At the LDA level, GaZn2Se3Br [P1] shows a formation energy per atom of -0.66 eV atom⁻¹.
According to r2SCAN+rVV10, Hg2P3Cl [C2/c] has a formation energy per atom of -0.31 eV atom⁻¹.
At the r2SCAN+rVV10 level, TaAu3Te4 [P-43m] shows a formation energy per atom of -0.19 eV atom⁻¹.
According to PBE, InTh3 [Pm-3m] has a formation energy per atom of -0.17 eV atom⁻¹.
According to r2SCAN, melilite-type Be2Y2SiO7 has a formation energy per atom of -3.45 eV atom⁻¹.
According to r2SCAN+rVV10, YBiO4 [P2/c] has a formation energy per atom of -2.28 eV atom⁻¹.
According to rev-vdW-DF2, PdSnF8 [C2/m] has a formation energy per atom of -1.80 eV atom⁻¹.
At the r2SCAN level, Ti3CuPS4 [P2/m] shows a formation energy per atom of -1.28 eV atom⁻¹.
According to r2SCAN, Al3Ru [P6_3/mmc] has a formation energy per atom of -0.59 eV atom⁻¹.
At the PBE level, LiCs4SiO4 [P-1] shows a formation energy per atom of -1.86 eV atom⁻¹.
According to r2SCAN, ErTcSi [Pnma] has a formation energy per atom of -0.69 eV atom⁻¹.
According to r2SCAN, Be4B6O12Te [I-43m] has a formation energy per atom of -2.53 eV atom⁻¹.